Calculated properties

Calculations on gaseous NiCl2(AsH3)⁺ (doublet, cation of: (arsine)dichloronickel) with ωB97X-D3(BJ) yield a minimum center–ligand bond length r(Ni–Cl) of 2.036 Å, a longest centre–ligand distance r_max(Ni–Cl) of 2.054 Å, a nickel–arsenic distance of 2.240 Å, a smallest As–Ni–Cl bond angle of 84 deg, a largest ∠As–Ni–Cl of 93 deg and a bond angle ∠(Cl–Ni–Cl) of 177 deg.
Calculations on gaseous NiCl2(NMe3)⁻ (doublet, anion of: dichloro(trimethylamine)nickel) with ωB97X-D3(BJ) yield a minimum center–ligand bond length r(Ni–Cl) of 2.234 Å, a longest centre–ligand distance r_max(Ni–Cl) of 2.257 Å, a nickel–nitrogen distance of 2.133 Å, a bond angle ∠(Cl–Ni–Cl) of 155 deg, a smallest Cl–Ni–N bond angle of 99 deg and a largest ∠Cl–Ni–N of 106 deg.